Simulation summary

## Ru (P63/mmc, hexagonal), substrate-free layer, 1.07 nm thick, parallel to the (0001) plane, 5 atomic layers thick, [11-20] transport direction, T = 300 K
PBEsol on rescaled r2SCAN geometries results
remark: not checked against measurements
ballistic conductance per width: 24.7 G₀/nm
ballistic conductance per cross-sectional area: 1.81 ×10¹⁵ S/m²
ratio to the bulk's ballistic conductance per area: 1.23
ratio to the bulk's conductivity (at the same constant relaxation time): 1.03

## TaN (P-6m2), free-standing 0.43 nm thick (0001) film, 3 atomic layers, both faces Ta-terminated, 300 K, current along [11-20]
PBEsol on rescaled r2SCAN geometries results
remark: not checked against measurements; functionals differ widely on its moments
ballistic conductance per width (Fermi level shifted by -0.2 eV): 10.6 G₀/nm
ballistic conductance per width (Fermi level shifted by -0.1 eV): 9.83 G₀/nm
ballistic conductance per width (Fermi level shifted by +0.1 eV): 6.66 G₀/nm
ballistic conductance per width (Fermi level shifted by +0.2 eV): 3.95 G₀/nm

## PtAl (P213, cubic), substrate-free layer, 0.73 nm thick, parallel to the (100) plane, thickness: 6 atomic layers, termination on both faces: Al/Pt cut 0.92 Å above the next Al/Pt layer, temperature: 300 K, current direction: less conductive in-plane <100>
PBEsol + non-self-consistent spin-orbit coupling on rescaled r2SCAN geometries results
remark: not checked against measurements
ballistic conductance per width: 4.10 G₀/nm
ballistic conductance per cross-sectional area: 0.435 ×10¹⁵ S/m²
ratio to the bulk's ballistic conductance per area: 2.20
ratio to the bulk's conductivity (at the same constant relaxation time): 2.00

## CoSi2 (Fm-3m, cubic), substrate-free layer, 0.71 nm thick, parallel to the (100) plane, conduction along [001] at 300 K, 5 layers of atoms, each face ending in silicon
RPBE on rescaled r2SCAN geometries results
remark: not checked against measurements
ballistic conductance per width: 6.88 G₀/nm
ballistic conductance per cross-sectional area: 0.743 ×10¹⁵ S/m²
ratio to the bulk's ballistic conductance per area: 0.944
ratio to the bulk's conductivity (at the same constant relaxation time): 0.763

## NiSi (Pnma, orthorhombic), substrate-free layer, 0.84 nm thick, parallel to the (001) plane, 12-atomic-layer slab, both surfaces Si-terminated, unrelaxed spacing of 0.59 Å to the subsurface Ni layer, T = 300 K, transport along [010]
r²SCAN results
remark: not checked against measurements; a slightly lower magnetic state may exist
ballistic conductance per width: 6.64 G₀/nm
ballistic conductance per cross-sectional area: 0.616 ×10¹⁵ S/m²
ratio to the bulk's ballistic conductance per area: 1.09
ratio to the bulk's conductivity (at the same constant relaxation time): 0.821

## NiAl (Pm-3m, cubic), substrate-free layer, 3.04 nm thick, parallel to the (110) plane, slab of 15 atomic layers, ordered F adlayer (8.6 atoms/nm²) on the top surface, 300 K, transport along [1-10]
PBEsol on rescaled r2SCAN geometries results
remark: not checked against measurements
ballistic conductance per width: 33.1 G₀/nm
ballistic conductance per cross-sectional area: 0.845 ×10¹⁵ S/m²
ratio to the bulk's ballistic conductance per area: 0.820
ratio to the bulk's conductivity (at the same constant relaxation time): 0.686
ratio to the clean film's ballistic conductance (along the same crystal direction): 0.931

## Mo (Im-3m, cubic), substrate-free layer, 1.42 nm thick, parallel to the (100) plane, 9 atomic layers thick, [011] transport direction, T = 300 K
r²SCAN results
remark: not checked against measurements
ballistic conductance per width (Fermi level shifted by -0.2 eV): 16.1 G₀/nm
ballistic conductance per width (Fermi level shifted by -0.1 eV): 16.2 G₀/nm
ballistic conductance per width (Fermi level shifted by +0.1 eV): 18.0 G₀/nm
ballistic conductance per width (Fermi level shifted by +0.2 eV): 17.3 G₀/nm

## Al (Fm-3m), free-standing 1.15 nm thick (111) film, 5 atomic layers, with 7.3 Cl atoms/nm² adsorbed in an ordered layer on the top face, 300 K, current along [1-21]
RPBE on rescaled r2SCAN geometries results
remark: not checked against measurements; the adsorbed atoms are so close that they probably repel and overlap
ballistic conductance per width (Fermi level shifted by -0.2 eV): 13.5 G₀/nm
ballistic conductance per width (Fermi level shifted by -0.1 eV): 13.1 G₀/nm
ballistic conductance per width (Fermi level shifted by +0.1 eV): 15.0 G₀/nm
ballistic conductance per width (Fermi level shifted by +0.2 eV): 14.6 G₀/nm

## MoP (P-6m2, hexagonal), substrate-free layer, 0.8 nm thick, parallel to the (0001) plane, 5 atomic layers, Mo-terminated on both sides, ordered Cl adlayer of 5.5 atoms/nm² on the top surface, T = 300 K, transport along [1-100]
PBEsol on rescaled r2SCAN geometries results
remark: not checked against measurements; the adsorbed atoms are so close that they probably repel and overlap
ballistic conductance per width (Fermi level shifted by -0.2 eV): 8.70 G₀/nm
ballistic conductance per width (Fermi level shifted by -0.1 eV): 8.13 G₀/nm
ballistic conductance per width (Fermi level shifted by +0.1 eV): 6.38 G₀/nm
ballistic conductance per width (Fermi level shifted by +0.2 eV): 6.89 G₀/nm

## RhSi (P213, cubic), substrate-free layer, 1.08 nm thick, parallel to the (111) plane, [10-1] transport at 300 K, 16 atomic planes, top and bottom surfaces differ, upper one terminated by Rh and cut 0.81 Å above the nearest underlying Si plane
PBEsol + non-self-consistent spin-orbit coupling on rescaled r2SCAN geometries results
remark: not checked against measurements
ballistic conductance per width (Fermi level shifted by -0.2 eV): 2.76 G₀/nm
ballistic conductance per width (Fermi level shifted by -0.1 eV): 3.25 G₀/nm
ballistic conductance per width (Fermi level shifted by +0.1 eV): 1.81 G₀/nm
ballistic conductance per width (Fermi level shifted by +0.2 eV): 1.25 G₀/nm

## RhAl (Pm-3m), free-standing 1.47 nm thick (110) film, 7 atomic layers, 300 K, current along [001]
PBEsol + non-self-consistent spin-orbit coupling on rescaled r2SCAN geometries results
remark: not checked against measurements
ballistic conductance per width: 11.1 G₀/nm
ballistic conductance per cross-sectional area: 0.583 ×10¹⁵ S/m²
ratio to the bulk's ballistic conductance per area: 1.22
ratio to the bulk's conductivity (at the same constant relaxation time): 1.04

## WSi2 (I4/mmm), free-standing 1.82 nm thick (110) film, 8 atomic layers, 300 K, current along [1-1-1]
PBEsol on rescaled r2SCAN geometries results
remark: not checked against measurements
ballistic conductance per width (Fermi level shifted by -0.2 eV): 10.2 G₀/nm
ballistic conductance per width (Fermi level shifted by -0.1 eV): 9.51 G₀/nm
ballistic conductance per width (Fermi level shifted by +0.1 eV): 8.04 G₀/nm
ballistic conductance per width (Fermi level shifted by +0.2 eV): 7.01 G₀/nm

## Nb (Im-3m, cubic), substrate-free layer, 0.5 nm thick, parallel to the (100) plane, 3 atomic layers thick, [011] transport direction, T = 300 K
RPBE on rescaled r2SCAN geometries results
remark: not checked against measurements
ballistic conductance per width: 7.50 G₀/nm
ballistic conductance per cross-sectional area: 1.16 ×10¹⁵ S/m²
ratio to the bulk's ballistic conductance per area: 0.632
ratio to the bulk's conductivity (at the same constant relaxation time): 0.566

## TiSi2 (Fddd, orthorhombic), substrate-free layer, 1.07 nm thick, parallel to the (001) plane, axes a, b, c in increasing length, film of 5 atomic layers with an ordered F adsorbate layer of 5.1 atoms per nm² on top, conduction along [100] at 300 K
RPBE on rescaled r2SCAN geometries results
remark: not checked against measurements
ballistic conductance per width: 5.39 G₀/nm
ballistic conductance per cross-sectional area: 0.388 ×10¹⁵ S/m²
ratio to the bulk's ballistic conductance per area: 0.587
ratio to the bulk's conductivity (at the same constant relaxation time): 0.390

## TiAl (P4/mmm, tetragonal), substrate-free layer, 0.61 nm thick, parallel to the (001) plane, indices of the four-atom cell, 3 atomic layers, both faces Al-terminated, 300 K, current along [1-10]
RPBE on rescaled r2SCAN geometries results
remark: not checked against measurements
ballistic conductance per width: 3.03 G₀/nm
ballistic conductance per cross-sectional area: 0.381 ×10¹⁵ S/m²
ratio to the bulk's ballistic conductance per area: 0.452
ratio to the bulk's conductivity (at the same constant relaxation time): 0.391

## Pt (Fm-3m, cubic), substrate-free layer, 4.98 nm thick, parallel to the (111) plane, 22 atomic layers thick, [1-21] transport direction, T = 300 K
r2SCAN on rescaled PBEsol geometries results
remark: not checked against measurements
ballistic conductance per width: 112 G₀/nm
ballistic conductance per cross-sectional area: 1.73 ×10¹⁵ S/m²
ratio to the bulk's ballistic conductance per area: 0.838
ratio to the bulk's conductivity (at the same constant relaxation time): 0.734

## Os (P63/mmc, hexagonal), substrate-free layer, 3.09 nm thick, parallel to the (10-10) plane, 26-atomic-layer slab, Os termination on both sides, each cut 0.79 Å above the adjacent layer, 300 K, current ∥ [0001]
PBEsol on rescaled r2SCAN geometries results
remark: not checked against measurements; functionals differ widely on its moments
ballistic conductance per width (Fermi level shifted by -0.2 eV): 44.1 G₀/nm
ballistic conductance per width (Fermi level shifted by -0.1 eV): 42.6 G₀/nm
ballistic conductance per width (Fermi level shifted by +0.1 eV): 41.8 G₀/nm
ballistic conductance per width (Fermi level shifted by +0.2 eV): 41.4 G₀/nm

## W (Im-3m, cubic), substrate-free layer, 0.67 nm thick, parallel to the (110) plane, slab of 3 atomic layers, ordered Cl adlayer (7 atoms/nm²) on the top surface, 300 K, transport along [001]
r²SCAN results
remark: not checked against measurements; the adsorbed atoms are so close that they probably repel and overlap
ballistic conductance per width: 8.50 G₀/nm
ballistic conductance per cross-sectional area: 0.979 ×10¹⁵ S/m²
ratio to the bulk's ballistic conductance per area: 1.12
ratio to the bulk's conductivity (at the same constant relaxation time): 0.647
ratio to the clean film's ballistic conductance (along the same crystal direction): 0.770

## Rh (Fm-3m, cubic), substrate-free layer, 0.67 nm thick, parallel to the (110) plane, slab of 5 atomic layers, ordered Cl adlayer (9.8 atoms/nm²) on the top surface, 300 K, transport along [001]
PBEsol on rescaled r2SCAN geometries results
remark: not checked against measurements; functionals differ widely on its moments; the adsorbed atoms are so close that they probably repel and overlap
ballistic conductance per width: 12.0 G₀/nm
ballistic conductance per cross-sectional area: 1.39 ×10¹⁵ S/m²
ratio to the bulk's ballistic conductance per area: 0.583
ratio to the bulk's conductivity (at the same constant relaxation time): 0.270
ratio to the clean film's ballistic conductance (along the same crystal direction): 0.884

## Ag (Fm-3m, cubic), substrate-free layer, 3.05 nm thick, parallel to the (110) plane, 21 atomic layers thick, [001] transport direction, T = 300 K
r²SCAN results
remark: not checked against measurements
ballistic conductance per width (Fermi level shifted by -0.2 eV): 28.5 G₀/nm
ballistic conductance per width (Fermi level shifted by -0.1 eV): 29.0 G₀/nm
ballistic conductance per width (Fermi level shifted by +0.1 eV): 30.6 G₀/nm
ballistic conductance per width (Fermi level shifted by +0.2 eV): 30.3 G₀/nm

## CoAl (Pm-3m, cubic), substrate-free layer, 0.8 nm thick, parallel to the (110) plane, slab of 4 atomic layers, ordered O adlayer (8.9 atoms/nm²) on the top surface, 300 K, transport along [1-10]
r2SCAN on rescaled PBEsol geometries results
remark: not checked against measurements
ballistic conductance per width (Fermi level shifted by -0.2 eV): 3.90 G₀/nm
ballistic conductance per width (Fermi level shifted by -0.1 eV): 4.21 G₀/nm
ballistic conductance per width (Fermi level shifted by +0.1 eV): 3.27 G₀/nm
ballistic conductance per width (Fermi level shifted by +0.2 eV): 2.99 G₀/nm

## Cu (Fm-3m, cubic), substrate-free layer, 1.24 nm thick, parallel to the (111) plane, slab of 6 atomic layers, ordered N adlayer (9 atoms/nm²) on the top surface, 300 K, transport along [10-1]
PBEsol on rescaled r2SCAN geometries results
remark: not checked against measurements
ballistic conductance per width: 11.7 G₀/nm
ballistic conductance per cross-sectional area: 0.734 ×10¹⁵ S/m²
ratio to the bulk's ballistic conductance per area: 0.621
ratio to the bulk's conductivity (at the same constant relaxation time): 0.388
ratio to the clean film's ballistic conductance (along the same crystal direction): 0.603

## Al3Sc (Pm-3m, cubic), substrate-free layer, 1.89 nm thick, parallel to the (111) plane, slab of 8 atomic layers, ordered F adlayer (3.5 atoms/nm²) on the top surface, 300 K, transport along [1-21]
RPBE on rescaled r2SCAN geometries results
remark: not checked against measurements
ballistic conductance per width (Fermi level shifted by -0.2 eV): 8.89 G₀/nm
ballistic conductance per width (Fermi level shifted by -0.1 eV): 8.11 G₀/nm
ballistic conductance per width (Fermi level shifted by +0.1 eV): 7.89 G₀/nm
ballistic conductance per width (Fermi level shifted by +0.2 eV): 8.00 G₀/nm

## TiSi (Pnma, orthorhombic), substrate-free layer, 1.3 nm thick, parallel to the (100) plane, 16-atomic-layer slab, both surfaces Ti-terminated, unrelaxed spacing of 0.86 Å to the subsurface Si layer, T = 300 K, transport along [010]
RPBE on rescaled r2SCAN geometries results
remark: not checked against measurements; very sensitive to the Fermi level
ballistic conductance per width (Fermi level shifted by -0.2 eV): 5.27 G₀/nm
ballistic conductance per width (Fermi level shifted by -0.1 eV): 4.54 G₀/nm
ballistic conductance per width (Fermi level shifted by +0.1 eV): 3.92 G₀/nm
ballistic conductance per width (Fermi level shifted by +0.2 eV): 5.03 G₀/nm

## Al3Ti (I4/mmm), free-standing 0.69 nm thick (112) film, D022 structure, 3 atomic layers, 300 K, current along [1-10]
r²SCAN results
remark: not checked against measurements; magnetic here, unlike the bulk, perhaps spuriously; functionals differ widely on its moments
ballistic conductance per width: 3.01 G₀/nm
ballistic conductance per cross-sectional area: 0.341 ×10¹⁵ S/m²
ratio to the bulk's ballistic conductance per area: 0.690
ratio to the bulk's conductivity (at the same constant relaxation time): 0.412
share of the ballistic conductance in the majority spin channel: 34 %

## Ir (Fm-3m, cubic), substrate-free layer, 0.77 nm thick, parallel to the (100) plane, slab of 4 atomic layers, ordered Cl adlayer (6.7 atoms/nm²) on the top surface, 300 K, transport along [011]
PBEsol on rescaled r2SCAN geometries results
remark: not checked against measurements
ballistic conductance per width: 14.2 G₀/nm
ballistic conductance per cross-sectional area: 1.44 ×10¹⁵ S/m²
ratio to the bulk's ballistic conductance per area: 0.704
ratio to the bulk's conductivity (at the same constant relaxation time): 0.405
ratio to the clean film's ballistic conductance (along the same crystal direction): 0.641

## PtSi (Pnma, orthorhombic), substrate-free layer, 1.08 nm thick, parallel to the (010) plane, 6 atomic layers thick, [100] transport direction, T = 300 K
PBEsol + non-self-consistent spin-orbit coupling on rescaled r2SCAN geometries results
remark: not checked against measurements
ballistic conductance per width: 5.67 G₀/nm
ballistic conductance per cross-sectional area: 0.407 ×10¹⁵ S/m²
ratio to the bulk's ballistic conductance per area: 0.903
ratio to the bulk's conductivity (at the same constant relaxation time): 0.528

## WC (P-6m2, hexagonal), substrate-free layer, 1.17 nm thick, parallel to the (11-20) plane, 8 atomic layers thick, [1-100] transport direction, T = 300 K
r²SCAN results
remark: not checked against measurements; magnetic here, unlike the bulk, perhaps spuriously; functionals differ widely on its moments
ballistic conductance per width (Fermi level shifted by -0.2 eV): 4.83 G₀/nm
ballistic conductance per width (Fermi level shifted by -0.1 eV): 4.48 G₀/nm
ballistic conductance per width (Fermi level shifted by +0.1 eV): 4.74 G₀/nm
ballistic conductance per width (Fermi level shifted by +0.2 eV): 5.54 G₀/nm

## Mo2N (I41/amd, tetragonal), substrate-free layer, 0.37 nm thick, parallel to the (101) plane, atomic layers: 6, termination: Mo on Mo/N (both surfaces), as-cut outer layer spacing: 0.94 Å, temperature: 300 K, current direction: [1-1-1]
r²SCAN results
remark: not checked against measurements; magnetic here, unlike the bulk, perhaps spuriously
ballistic conductance per width (Fermi level shifted by -0.2 eV): 4.54 G₀/nm
ballistic conductance per width (Fermi level shifted by -0.1 eV): 4.47 G₀/nm
ballistic conductance per width (Fermi level shifted by +0.1 eV): 3.52 G₀/nm
ballistic conductance per width (Fermi level shifted by +0.2 eV): 2.95 G₀/nm

## Ta (Im-3m, cubic), substrate-free layer, 0.7 nm thick, parallel to the (110) plane, 3 atomic layers thick, [1-1-1] transport direction, T = 300 K
PBEsol + non-self-consistent spin-orbit coupling on rescaled r2SCAN geometries results
remark: not checked against measurements
ballistic conductance per width (Fermi level shifted by -0.2 eV): 13.3 G₀/nm
ballistic conductance per width (Fermi level shifted by -0.1 eV): 12.4 G₀/nm
ballistic conductance per width (Fermi level shifted by +0.1 eV): 13.0 G₀/nm
ballistic conductance per width (Fermi level shifted by +0.2 eV): 12.8 G₀/nm

## Co (Fm-3m), free-standing 1.4 nm thick (111) film, 7 atomic layers, 300 K, current along [10-1]
RPBE on rescaled PBEsol geometries results
remark: not checked against measurements
ballistic conductance per width: 23.6 G₀/nm
ballistic conductance per cross-sectional area: 1.28 ×10¹⁵ S/m²
ratio to the bulk's ballistic conductance per area: 0.801
ratio to the bulk's conductivity (at the same constant relaxation time): 0.814
share of the ballistic conductance in the majority spin channel: 41 %

## MoSi2 (I4/mmm, tetragonal), substrate-free layer, 3.13 nm thick, parallel to the (001) plane, 24-atomic-layer slab, both surfaces Si-terminated, unrelaxed spacing of 1.29 Å to the subsurface Mo layer, T = 300 K, transport along [010]
RPBE on rescaled r2SCAN geometries results
remark: not checked against measurements
ballistic conductance per width: 6.97 G₀/nm
ballistic conductance per cross-sectional area: 0.171 ×10¹⁵ S/m²
ratio to the bulk's ballistic conductance per area: 1.53
ratio to the bulk's conductivity (at the same constant relaxation time): 1.33